Computed values

| crystal | case | functional | remark | result |
|---|---|---|---|---|
| F-passivated 2×1 Si(100) surface with each dimer atom capped by a single F | one impact of a neutral 50 eV Ar atom, incident at 75° from the normal, on a line that passes 1.24 Å from F 1.5 Å above the top and 0.74 Å from F 1.5 Å above the top, slab at 0 K | r2SCAN molecular dynamics | not checked against measurements; one trajectory, not a mean | kinetic energy of the reflected Ar 42.52 eV; share of its energy that the reflected Ar keeps 85.0 %; exit angle of the reflected Ar (from the normal) 78 degrees; scattering angle of the reflected Ar (from its incident direction) 27 degrees |
| chlorinated monoclinic HfO2(-111) with 2.3 terminal Cl per nm² and 6.9 bridging Cl per nm² | one impact of a neutral 15 eV Ar atom, incident along the normal, aimed at a point 0.1 Å from the highest atom, which is Cl, on a line that passes 0.07 Å from Cl 2.1 Å above the top and 0.70 Å from Hf 0.2 Å below the top, slab at 0 K | r2SCAN molecular dynamics | not checked against measurements; the total energy wasn't well conserved; one trajectory, not a mean | kinetic energy of the reflected Ar 0.70 eV; share of its energy that the reflected Ar keeps 4.7 % |